Computed values

compound  case  method  remark  result
Si0.5Ge0.5(100)(2×1) with two H per dimer (one on each atom)  etch step (*Ge)(*Si)(*SiH)GeF + HF(g) + H2O(g) → (*Ge)(*SiH)GeF2 + *SiH + H2O(g) (HF breaking the Ge-Si back bond, with H2O as the proton's relay), reacting Ge with initial Ge–F 1.77 Å, Ge–Si 2.40 and 2.47 Å and Ge–Ge 2.44 Å, 2.40 Å bond cleaved, 1.22 nm² supercell  rev-vdW-DF2//r2SCAN+rVV10  not checked against measurements; one random arrangement of the alloy  total binding energy of the two coadsorbed reactants relative to the free molecules and surface (negative if bound) -1.02 eV; reaction energy from separated reactants to separated products -0.09 eV; reaction energy from separated reactants to adsorbed products -0.52 eV; desorption energy of the gas-phase product 0.43 eV
amorphous SiO2 with 4.1 OH per nm²  etch step (*O)SiF3 + HF(g) + NH3(g) → *OH + NH3(g) + SiF4(g) (HF breaking the last Si-O back bond, with NH3 as the proton's relay; once the site has reacted with 1 HF), at a site where one Si atom starts bonded to F at 1.56, F at 1.57, F at 1.57, O at 1.59 Å, 1.45 nm² cell  rev-vdW-DF2//r2SCAN+rVV10  not checked against measurements; a proton is already shared or passed in the adsorbed state; one patch of a glass that a learned potential made; one site of one small amorphous model; the surface is metastable, as it has a lower form  total binding energy of the two co-adsorbed molecules before reaction (negative if bound) -1.64 eV
β-Si3N4(0001) slab with 6.0 NH2 and 6.0 NH surface sites per nm²  reaction N-GaEt2* + NH3 + NH3 → N-GaEt(NH2)* + C2H6 + NH3 (co-reactant's ligand exchange; following N-H* + GaEt3 → N-GaEt2* + C2H6; the grafted Ga is bonded to one N and one NH2 of the surface), 1.50 nm² supercell  HSE06-D3(BJ)//r2SCAN+rVV10 with a ωB97M-V cluster correction  not checked against measurements  coadsorption energy of both molecules in the pre-reaction state, negative when bound -0.77 eV; reaction energy from isolated reactants to adsorbed products (before desorption) -0.74 eV